DFT results

formula & space group & system & theory & remark & density of states within about 0.2 eV of the Fermi level [states/eV per atom] \\
\hline
GaSe & Fm-3m & - & DFT-LDA & - & 0.383 \\
hexagonal CuS2 & No. 194 & - & PBE+D3(BJ) & doubtful & 0.487 \\
rhombohedral Li2BiNbS6 & No. 146 & - & LAK & - & 0.537 \\
Co4HfZrSi4 & C2/m & +2% biaxial strain in the (010) plane & WC & - & 0.529 \\